Computed values

1. AuRbO(1 1 0) slab [I4/mmm, #139], 14.0 Å thin film: GGA-PBEsol mean nearest-neighbor separation 2.278 Å, vertical distance between the film's topmost and bottommost nuclei 11.36 Å, shortest nearest-neighbor distance 2.022 Å